DFT results

According to scalar-relativistic PBE0, an isolated neutral H–Cd atom pair (lowest-lying state found, measured from the free-atom dissociation limit) (remark: not checked against measurements) has a pair potential V(r) at r = 0.6 Å of 61.69 eV, a pair potential V(r) at r = 0.7 Å of 36.20 eV, a pair potential V(r) at r = 0.8 Å of 21.95 eV, a pair potential V(r) at r = 0.9 Å of 13.42 eV, a pair potential V(r) at r = 1 Å of 8.066 eV and a pair potential V(r) at r = 1.1 Å of 4.620 eV.

At the ωB97X-D3(BJ) level, gaseous Mo(CO)2(NO) (name: dicarbonyl(nitrosyl)molybdenum) shows a molybdenum–carbon distance (centre to ligand) of 1.938 Å, a distance between the molybdenum and nitrogen atoms of 1.792 Å, a θ(C–Mo–C) of 84 °, a min ∠C-Mo-N of 91 ° and a largest carbon–molybdenum–nitrogen bond angle of 98 °.

At the r2SCAN with HSE06 band edges level, Y_C in diamond (carbon) (remark: not converged with the cell's size; this method missed its lab check on levels) shows a zero-phonon line (ZPL) for electron capture at q = 0 of 2.81 eV, a relaxation energy for electron capture in charge state 0 of 0.33 eV, a mean energy of the phonons coupled to electron capture by a center of charge 0 of 71 meV, a Huang–Rhys factor S (lower bound, electron capture, q = 0) of 4.7, a classical CC-diagram barrier to nonradiative electron trapping by a defect of charge 0 of 4.61 eV and a free-to-bound emission linewidth at 300 K (electron capture in charge state 0) of 0.39 eV.

At the CCSD(T)//ωB97X-D3(BJ) level, SiCl4 + AlH3 → SiHCl3 + AlH2Cl (gas-phase ligand exchange) (remark: not checked against measurements) shows an enthalpy change of the reaction at 298 K of -79.2 kJ/mol.

According to ωB97X-D3(BJ), gaseous Si(CH3)3(NHSiH2NHSiH2Cl) has a permanent dipole moment of 1.18 D.

According to r2SCAN ΔSCF on r2SCAN+rVV10 geometries, a C atom (in C6H16NSi; bonded to H, 2 C and N; one of 2 alike) of reacted SiH3(NiPr2) (split into C6H16NSi (on Ga and O) and H (on Zn)) on bare a-InGaZnO4 surface (coverage = 0.86/nm2) (remark: not checked against measurements; one small patch, and a learned potential made the glass; other products may be lower) has a core-level C 1s binding-energy shift (relative to C bonded to H, N and 2 C in gaseous SiH3(NiPr2)) of 0.75 eV, an initial-state part of the C 1s shift (relative to C bonded to H, N and 2 C in gaseous SiH3(NiPr2)) of 1.91 eV and a final-state (screening) part of the C 1s shift (relative to C bonded to H, N and 2 C in gaseous SiH3(NiPr2)) of -1.16 eV.

According to transition-state theory on ωB97M(2)//PBE0-D3(BJ), the gas-phase reaction Sc(iPr)3 → ScH(iPr)2 + propene (remark: not checked against measurements; the saddle lies below the separated products) has a log10 of the first-order rate coefficient at the high-pressure limit, in s⁻¹, at 200 °C of 4.7, a log10 of the first-order rate coefficient at the high-pressure limit, in s⁻¹, at 300 °C of 6.1 and a log10 of the first-order rate coefficient at the high-pressure limit, in s⁻¹, at 400 °C of 7.1.

According to optB88-vdW//rev-vdW-DF2, the reaction CH3C(CH2)CH2* → CH3C(CH)CH2* + H* on N/Ti-terminated TiN(100) (remark: not checked against measurements) has a reaction energy E_rxn, non-interacting separate adsorbates of 1.69 eV.

According to ωB97X-D3(BJ), the gas-phase ligand exchange ZrCl4 + Al(CH3)3 → Zr(CH3)Cl3 + Al(CH3)2Cl has a 298 K reaction entropy at 1 bar of 21.4 J/(mol K) and a ZPE correction to ΔH_rxn of -1.0 kJ/mol.

At the HSE06 on r2SCAN+rVV10 geometries level, Hf0.5Zr0.5O2:Er (Pca2₁, 6.25% cation-site substitution, 1.56% of O sites vacant for charge balance) (at zero stress, one Hf15Zr15Er2O63 SQS realization, spatially uniform switching, roles of polar and spacer layers exchanged) (remark: 4f levels left out) shows a computed energy gap (at the transition state) of 5.22 eV.

At the r²SCAN level, Te-doped 4H-SiC (P6₃mc, 1.0×10²¹ cm⁻³, 2.08% of Si sites substituted) (periodic neutral impurity centers of 3m symmetry, hexagonal site with a first shell of 4 C, pristine r2SCAN lattice vectors, non-SOC calculation) (remark: not checked against measurements; another form is close in energy, and other methods may prefer it) shows a doping-induced valence band edge shift (aligned at the host cores) of -0.040 eV, an unfolded weight at the valence band edge E_v of 98 % and a Te character at the top of the valence band of 0.6 %.

At the HSE06 level, As_i in boron carbide (B4C) (space group Cm, #8) shows a d_NN(As–B) at q = -1 of 1.88 Å and a d_NN(As–B) at q = -3 of 1.91 Å.